First-principles data

YIn2IO8 (Cmmm) by r2SCAN + spin-orbit coupling -> spin-orbit-induced spin splitting in the valence band 0.00 meV, valence-band spin-splitting strength α_v 0.00 eV Å, spin-splitting energy ΔE (CB) 0.00 meV, CB spin-splitting coefficient α 0.00 eV Å
KNa3F4 (Cmmm) by r2SCAN + spin-orbit coupling -> spin-orbit-induced spin splitting in the valence band 0.00 meV, valence-band spin-splitting strength α_v 0.00 eV Å, spin-splitting energy ΔE (CB) 0.00 meV, CB spin-splitting coefficient α 0.00 eV Å
NaSbS2 (C2/m) by r2SCAN + spin-orbit coupling -> spin-orbit-induced spin splitting in the valence band 0.00 meV, valence-band spin-splitting strength α_v 0.00 eV Å, spin-splitting energy ΔE (CB) 0.00 meV, CB spin-splitting coefficient α 0.00 eV Å
CsBiHgBr6 (#149) by r2SCAN + spin-orbit coupling -> spin-orbit-induced spin splitting in the valence band 89 meV, spin-splitting energy ΔE (CB) 330 meV
BaHgGa2Cl8 (#148) by r2SCAN + spin-orbit coupling -> spin-orbit-induced spin splitting in the valence band 0.00 meV, valence-band spin-splitting strength α_v 0.00 eV Å, spin-splitting energy ΔE (CB) 0.00 meV, CB spin-splitting coefficient α 0.00 eV Å
C11H14ClN3O (P21) by r2SCAN + spin-orbit coupling -> spin-orbit-induced spin splitting in the valence band 0.00 meV, spin-splitting energy ΔE (CB) 0.00 meV
K3V5O14 (P31m) by r2SCAN + spin-orbit coupling -> spin-orbit-induced spin splitting in the valence band 0.00 meV, spin-splitting energy ΔE (CB) 0.00 meV
Na4GeS4 (#114) by r2SCAN + spin-orbit coupling -> spin-orbit-induced spin splitting in the valence band 0.00 meV, spin-splitting energy ΔE (CB) 0.00 meV
In2Se5 (#9) by r2SCAN + spin-orbit coupling -> spin-orbit-induced spin splitting in the valence band 15 meV, valence-band spin-splitting strength α_v 0.36 eV Å, spin-splitting energy ΔE (CB) 0.00 meV, CB spin-splitting coefficient α 0.07 eV Å
NH4LuCl4 (#15) by r2SCAN + spin-orbit coupling -> spin-orbit-induced spin splitting in the valence band 0.00 meV, valence-band spin-splitting strength α_v 0.00 eV Å, spin-splitting energy ΔE (CB) 0.00 meV, CB spin-splitting coefficient α 0.00 eV Å
BaPbCr2O8 (#12) by r2SCAN + spin-orbit coupling -> spin-orbit-induced spin splitting in the valence band 0.00 meV, valence-band spin-splitting strength α_v 0.00 eV Å, spin-splitting energy ΔE (CB) 0.00 meV, CB spin-splitting coefficient α 0.00 eV Å
Na3Co(NO2)6 (#148) by r2SCAN + spin-orbit coupling -> spin-orbit-induced spin splitting in the valence band 0.00 meV, valence-band spin-splitting strength α_v 0.00 eV Å, spin-splitting energy ΔE (CB) 0.00 meV, CB spin-splitting coefficient α 0.00 eV Å
ScRhCl6 (C2) by r2SCAN + spin-orbit coupling -> spin-orbit-induced spin splitting in the valence band 10 meV, spin-splitting energy ΔE (CB) 6 meV
MgZn2O3 (Immm) by r2SCAN + spin-orbit coupling -> spin-orbit-induced spin splitting in the valence band 0.00 meV, valence-band spin-splitting strength α_v 0.00 eV Å, spin-splitting energy ΔE (CB) 0.00 meV, CB spin-splitting coefficient α 0.00 eV Å
Sb2Se3 (#167) by r2SCAN + spin-orbit coupling -> spin-orbit-induced spin splitting in the valence band 0.00 meV, valence-band spin-splitting strength α_v 0.00 eV Å, spin-splitting energy ΔE (CB) 0.00 meV, CB spin-splitting coefficient α 0.00 eV Å
Rb4BiPa3O12 (#229) by r2SCAN + spin-orbit coupling -> spin-orbit-induced spin splitting in the valence band 0.00 meV, valence-band spin-splitting strength α_v 0.00 eV Å, spin-splitting energy ΔE (CB) 0.00 meV, CB spin-splitting coefficient α 0.00 eV Å
KTlSeO4 (#63) by r2SCAN + spin-orbit coupling -> spin-orbit-induced spin splitting in the valence band 0.00 meV, valence-band spin-splitting strength α_v 0.00 eV Å, spin-splitting energy ΔE (CB) 0.00 meV, CB spin-splitting coefficient α 0.00 eV Å
Ba2Ta6O15(TeO3)2 (C2/m) by r2SCAN + spin-orbit coupling -> spin-orbit-induced spin splitting in the valence band 0.00 meV, valence-band spin-splitting strength α_v 0.00 eV Å, spin-splitting energy ΔE (CB) 0.00 meV, CB spin-splitting coefficient α 0.00 eV Å
C13H10Cl2N2O (#2) by r2SCAN + spin-orbit coupling -> spin-orbit-induced spin splitting in the valence band 0.00 meV, valence-band spin-splitting strength α_v 0.00 eV Å, spin-splitting energy ΔE (CB) 0.00 meV, CB spin-splitting coefficient α 0.00 eV Å
C28H20N4O10 (#2) by r2SCAN + spin-orbit coupling -> spin-orbit-induced spin splitting in the valence band 0.00 meV, valence-band spin-splitting strength α_v 0.00 eV Å, spin-splitting energy ΔE (CB) 0.00 meV, CB spin-splitting coefficient α 0.00 eV Å
Al11O15N (#1) by r2SCAN + spin-orbit coupling -> spin-orbit-induced spin splitting in the valence band 0.00 meV, spin-splitting energy ΔE (CB) 0.00 meV
K2SrZrTe4 (P2/m) by r2SCAN + spin-orbit coupling -> spin-orbit-induced spin splitting in the valence band 0.00 meV, valence-band spin-splitting strength α_v 0.00 eV Å, spin-splitting energy ΔE (CB) 0.00 meV, CB spin-splitting coefficient α 0.00 eV Å
BaTeCl6 (C2/m) by r2SCAN + spin-orbit coupling -> spin-orbit-induced spin splitting in the valence band 0.00 meV, valence-band spin-splitting strength α_v 0.00 eV Å, spin-splitting energy ΔE (CB) 0.00 meV, CB spin-splitting coefficient α 0.00 eV Å
BaGa2Te4 (#125) by r2SCAN + spin-orbit coupling -> spin-orbit-induced spin splitting in the valence band 0.00 meV, valence-band spin-splitting strength α_v 0.00 eV Å, spin-splitting energy ΔE (CB) 0.00 meV, CB spin-splitting coefficient α 0.00 eV Å
Y2(SeO4)3 (#167) by r2SCAN + spin-orbit coupling -> spin-orbit-induced spin splitting in the valence band 0.00 meV, valence-band spin-splitting strength α_v 0.00 eV Å, spin-splitting energy ΔE (CB) 0.00 meV, CB spin-splitting coefficient α 0.00 eV Å
RbKAuI (#160) by r2SCAN + spin-orbit coupling -> spin-orbit-induced spin splitting in the valence band 12 meV, spin-splitting energy ΔE (CB) 18 meV, CB spin-splitting coefficient α 0.24 eV Å
Ag(NH3)CN (Pbcm) by r2SCAN + spin-orbit coupling -> spin-orbit-induced spin splitting in the valence band 0.00 meV, valence-band spin-splitting strength α_v 0.00 eV Å, spin-splitting energy ΔE (CB) 0.00 meV, CB spin-splitting coefficient α 0.00 eV Å
C2H14N2O6P2 (#14) by r2SCAN + spin-orbit coupling -> spin-orbit-induced spin splitting in the valence band 0.00 meV, valence-band spin-splitting strength α_v 0.00 eV Å, spin-splitting energy ΔE (CB) 0.00 meV, CB spin-splitting coefficient α 0.00 eV Å
RbScSiSe4 (#11) by r2SCAN + spin-orbit coupling -> spin-orbit-induced spin splitting in the valence band 0.00 meV, valence-band spin-splitting strength α_v 0.00 eV Å, spin-splitting energy ΔE (CB) 0.00 meV, CB spin-splitting coefficient α 0.00 eV Å
NaLiSnAs2 (#12) by r2SCAN + spin-orbit coupling -> spin-orbit-induced spin splitting in the valence band 0.00 meV, valence-band spin-splitting strength α_v 0.00 eV Å, spin-splitting energy ΔE (CB) 0.00 meV, CB spin-splitting coefficient α 0.00 eV Å
AlSnF5 (Immm) by r2SCAN + spin-orbit coupling -> spin-orbit-induced spin splitting in the valence band 0.00 meV, valence-band spin-splitting strength α_v 0.00 eV Å, spin-splitting energy ΔE (CB) 0.00 meV, CB spin-splitting coefficient α 0.00 eV Å
Cs2SnW3O12 (C2) by r2SCAN + spin-orbit coupling -> spin-orbit-induced spin splitting in the valence band 4 meV, spin-splitting energy ΔE (CB) 200 meV